Formula & Case & Theory & Remark & O 1s binding energy shift without final-state effects, relative to the O average in the defect-free film [eV] & O 1s BE shift (initial state only, same atom, defective minus pristine) [eV] \\
\hline
reduced-density amorphous InGaZnO4 (ρ = 5.53 g cm⁻³) & O atom (bonded to 1 Ga and 3 Zn; 3.80 Å from the defect) at interstitial H (charge +1; as a hydroxyl; nearest metals Zn at 2.5 Å, Ga at 2.5 Å, Zn at 2.5 Å, Ga at 2.7 Å and Zn at 3.0 Å) & DFT-r2SCAN & not checked against measurements; a learned potential made the glass; without the cell's charged background, about 0.2 eV higher per unit of positive charge; with the core hole its sign may differ & 0.09 & 0.13 \\